{"compound": "WRhPt3", "space_group": "C2/c", "method": "r2SCAN meta-GGA", "avg. Bader vol. (W) [Å³]": 12.7, "avg. Bader vol. (Rh) [Å³]": 13.9, "avg. Bader vol. (Pt) [Å³]": 16.0}
{"compound": "Ba9PdPt3", "space_group": "P2_1/m", "method": "r2SCAN meta-GGA", "avg. Bader vol. (Ba) [Å³]": 43.6, "avg. Bader vol. (Pd) [Å³]": 48.7, "avg. Bader vol. (Pt) [Å³]": 47.7}
{"compound": "ZrNbTe3", "space_group": "C2/m", "method": "r²SCAN+rVV10", "avg. Bader vol. (Zr) [Å³]": 15.2, "avg. Bader vol. (Nb) [Å³]": 16.3, "avg. Bader vol. (Te) [Å³]": 30.9}
{"compound": "Ti5Mn2Ga", "space_group": "I4/mmm", "method": "r2SCAN meta-GGA", "avg. Bader vol. (Ti) [Å³]": 12.1, "avg. Bader vol. (Mn) [Å³]": 17.9, "avg. Bader vol. (Ga) [Å³]": 23.5}
{"compound": "Sr2AlSbTe5", "space_group": "Cmc21", "method": "r²SCAN+rVV10", "avg. Bader vol. (Sr) [Å³]": 20.8, "avg. Bader vol. (Al) [Å³]": 8.6, "avg. Bader vol. (Sb) [Å³]": 25.0, "avg. Bader vol. (Te) [Å³]": 44.4}
{"compound": "Zn2B2O5", "space_group": "P-1", "method": "r2SCAN meta-GGA", "avg. Bader vol. (Zn) [Å³]": 9.0, "avg. Bader vol. (B) [Å³]": 1.5, "avg. Bader vol. (O) [Å³]": 13.2}
{"compound": "CsAg2YBr6", "space_group": "R3", "method": "r²SCAN+rVV10", "avg. Bader vol. (Cs) [Å³]": 38.5, "avg. Bader vol. (Ag) [Å³]": 20.9, "avg. Bader vol. (Y) [Å³]": 15.2, "avg. Bader vol. (Br) [Å³]": 36.8}
{"compound": "Mg2HfCo9", "space_group": "R-3m", "method": "r2SCAN meta-GGA", "avg. Bader vol. (Mg) [Å³]": 5.5, "avg. Bader vol. (Hf) [Å³]": 14.1, "avg. Bader vol. (Co) [Å³]": 14.5}